Calculated properties

At the PBEsol level, Pd₇Cu₄In [P-1, #2] (remark: without LO-TO splitting) shows a highest phonon wavenumber at q = 0 (without LO–TO splitting) of 244 cm⁻¹.